DFT results

Compound	Space group	System	Method	Remark	Result
LaHf₆N₉	P3̄1m	neutral N vacancy	PBEsol	-	net magnetic moment of the vacancy supercell relative to the pristine supercell 0.00 μ_B
Ti₁₂GeW₂O₃₂	C2	-	r2SCAN+rVV10	-	modulus of rigidity 62 GPa; Young's modulus 162 GPa
Si4O8Se	P1	start: r²SCAN	GW (G0W0 from r2SCAN)	-	calculated band gap 3.9 eV
Hg₈Cd₇PtO₁₆(010) surface	P2₁/c	-	r²SCAN	-	surface energy γ 0.5 J m-2
AgMg₆GaSe₈	P4̄2m	-	r²SCAN	-	magnetization M 0.0 μ_B/atom
YRhMoO₆(031) surface	P2₁/c	-	r²SCAN	with the H2O split	adsorption energy of H₂O at a cation site -1.58 eV; E_ads(H₂O) − E_ads(NH₃) on a metal or metalloid ion 0.58 eV
Rb₂VSe₃(111̄) surface	C2/m	-	r²SCAN	-	VBM depth below vacuum 3.7 eV
Mg₂RuO₄	P4₁22	-	r²SCAN	-	calculated density 4.69 g cm⁻³; E_hull (compound itself excluded from the hull) 35 meV per atom; energy of cohesion 5.19 eV atom⁻¹
Na₂PdPtCuAg	P2₁/m	-	r²SCAN	-	average volume per atom 18 Å³/atom
Cu₂NiAl(221) surface	P4/mmm	no spin	r²SCAN	-	surface energy γ 1.9 J m-2
GeSi₂	I4₁/amd	-	r²SCAN	-	modulus of rigidity 65 GPa; Young's modulus 157 GPa
CoCuIn2Sn4	C2/m	-	r²SCAN	-	calculated density 8.02 g cm⁻³; E_hull (compound itself excluded from the hull) 108 meV per atom; energy of cohesion 3.23 eV atom⁻¹; DOS at EF 0.43 per eV per atom
Mg₉Zn₃GeSe₁₃	R3	neutral Zn vacancy	r²SCAN	-	net magnetic moment of the vacancy supercell relative to the pristine supercell 0.00 μ_B
KSr3Nb8O16	P21/m	no spin	r²SCAN	-	calculated density 5.64 g cm⁻³; energy of cohesion 6.50 eV atom⁻¹; DOS at EF 0.077 per eV per atom
Hf₂WC₃	C2/m	H in an interstitial position	r²SCAN	-	binding energy Eb of one inserted H atom -1.54 eV; relaxation volume Ω_rel of an interstitial hydrogen atom 4.3 Å³; change in total magnetic moment of the cell on adding one H atom 0.00 μ_B
SrSc₂Hf₂Sb₂S	I4/mmm	-	r²SCAN	-	surface energy γ of the lowest-energy face in its most stable termination 0.48 J m-2; Φ (lowest-energy face, lowest-energy termination) 1.33 eV